Within PET-OMAD-S (machine-learned potential), Zn4HfMg [P6/mmm] is found to have a bulk elastic modulus of 76 GPa.
Within HISS, Ni6SiSb [P4/mmm] is found to have a bulk elastic modulus of 221 GPa.
Within HSE, Rh5Al3 [Cmmm] is found to have a bulk elastic modulus of 227 GPa.
ordered Cd0.6Zn0.4Se0.2Te0.8 [R3m] was studied in Stillinger-Weber (force field), where its bulk elastic modulus equals 49 GPa.
Within rVV10, Y3LaTeSe3At4 [Cm] (remark: doubtful: it relaxed to a cell whose proportions differ from the given one's by over 8%) is found to have a bulk elastic modulus of 25 GPa.
ordered TiGa0.2Al0.8 [P4/mmm] was studied in GGA-PBEsol, where its bulk elastic modulus equals 122 GPa.
Within PET-OMat-S (machine-learned potential), Ni4Cr [I4/m] is found to have a bulk elastic modulus of 207 GPa.
Rb2ZrCl4Br2 [I4/m] was studied in PET-OMat-S+D3(BJ) (machine-learned potential), where its bulk elastic modulus equals 13 GPa.
CuBaGe3 [I4mm] was studied in MACE-MPA-0 (machine-learned potential), where its bulk elastic modulus equals 56 GPa.
Within MACE-MPA-0 (machine-learned potential), VCs2OF5 [I4mm] is found to have a bulk elastic modulus of 13 GPa.
Within SevenNet-0 (machine-learned potential), HfBaAs2O8 [C2/m] is found to have a bulk elastic modulus of 49 GPa.
Tl4As3Bi [Amm2] was studied in GGA-PBEsol, where its bulk elastic modulus equals 41 GPa.